Calculated properties

Q: What does r2SCAN+rVV10 shifted to the HSE06 gap give for Mg6Bi3Sb [#36]?
A: The refractive index in the long-wavelength limit is 3.55, the optical dielectric constant is 12.6, the RI at 589 nm is 4.55, the birefringence in the long-wavelength limit is 0.116, the birefringence Δn at 589 nm is 0.181 and the optical absorption edge at 1 μm⁻¹ (direct transitions only) is 1.02 eV.

Task: estimate the r2SCAN+U result for Cs2TlVOF5 [#107].
Answer: E_above_hull 0.0 meV per atom, mass per unit volume 5.43 g/cm3 and spin-orbit-corrected formation energy per atom -2.798 eV/atom

Task: estimate the r2SCAN+rVV10 result for C12H22O6Zn [#2].
Answer: average partial charge on zinc by Bader partitioning 1.45 e, average partial charge on hydrogen by Bader partitioning 0.09 e, average partial charge on carbon by Bader partitioning 0.33 e and average partial charge on oxygen by Bader partitioning -1.22 e

Task: estimate the r²SCAN result for Rb2CdCr2O8·2H2O [#2].
Answer: electron m* at 7° relative to [10−1] 2.9 m_e, conduction-band effective mass at 6° to the b direction 7.4 m_e and electron m* at 25° relative to [1−11] 14 m_e

Task: estimate the r2SCAN+rVV10 result for SrIn2PaCl8 [#47].
Answer: me*[010] 35 m_e

Task: estimate the r²SCAN result for K3InNp2O9 [#164].
Answer: ab-plane effective electron mass 5.5 m_e and electron effective mass along c 8.0 m_e

Q: What does r²SCAN give for PdAu2In2 [#166]?
A: The DOS(EF) (with SOC) is 0.26 per eV per atom.

Q: What does r²SCAN give for Ba2Ga7Ge [#115]?
A: The Ba 5p PDOS per atom integrated over occupied states is 5.9, the occupied Ba 5p band centre relative to EF is -13.85 eV, the Ga 4s PDOS per atom integrated over occupied states is 1.1, the occupied Ga 4s band centre relative to EF is -6.45 eV, the Ga 4p PDOS per atom integrated over occupied states is 2.3 and the occupied Ga 4p band centre relative to EF is -3.36 eV.

Task: estimate the r²SCAN result for RbPuWO6 [Imma].
Answer: E_above_hull 81 meV per atom, cohesive energy Ec 5.80 eV/atom, mass per unit volume 6.64 g/cm3 and spin-orbit-corrected formation energy per atom -2.611 eV/atom

Task: estimate the r²SCAN result for RhAg3Zn4 [P4/mmm].
Answer: resistivity × MFP, worst axis 14.8 ×10⁻¹⁶ Ω m²

Task: estimate the r²SCAN result for SrAuZn2Sn [#107].
Answer: average partial charge on strontium by Bader partitioning 1.42 e, average partial charge on gold by Bader partitioning -1.14 e, average partial charge on zinc by Bader partitioning 0.13 e and average partial charge on tin by Bader partitioning -0.55 e

Q: What does r2SCAN+rVV10 give for C28H24N2S2 [P-1]?
A: The band gap pressure coefficient is -149 meV/GPa, the computed band gap volume deformation potential is 1.72 eV, the computed direct-gap volume deformation potential aV is 2.17 eV and the B is 11.6 GPa.